Calculated properties

* CClSb in I4mm, No. 107, pressurized to 1.5 GPa: r²SCAN+D3(BJ) hole mass (harmonic mean over directions) 0.881 m_e, elastic constant C11 11.41 GPa, elastic constant C12 16.61 GPa, elastic constant C13 4.68 GPa, elastic constant C33 43.99 GPa
* Y3BiO7 in Cmcm: hybrid DFT (HSE06) (remark: doubtful: it includes the strain energy of another functional's geometry) formation energy -2.88 eV per atom
* NiAlF₆ in R3̄, No. 148: DFT (r2SCAN) formation energy -2.86 eV per atom
* Ca₂SbI in P3m1, No. 156: DFT-PBEsol mean electron effective mass 0.66 electron masses
* Al₂GeS in I4̄2d, No. 122: hybrid DFT (HSE06) onset of strong absorption (10 per μm) 2.747 eV, reflectance at 589 nm 28.73 %, refractive index at 589 nm 3.310, extinction coefficient at 589 nm 0.004, refractive index at 193 nm 1.820, extinction coefficient at 193 nm 2.314
* WNi₇ in P6̄m2, No. 187: DFT (r2SCAN) lattice constant a 5.012 Å, lattice constant c 4.066 Å, density 11.17 g/cm³, mean distance to the nearest neighbour 2.479 Å, shortest distance from Ni to its first shell of neighbours 2.459 Å, longest distance from Ni to its first shell of neighbours 2.552 Å
* In3GaNAs3 in R3m, at 2 GPa: SCAN+rVV10 density of states within about 0.2 eV of the Fermi level 0.117 states/eV per atom
* CdGa₂Te₄ in P4̄2m, No. 111: DFT (LDA) (remark: doubtful: it includes the strain energy of another functional's geometry) formation energy -0.25 eV per atom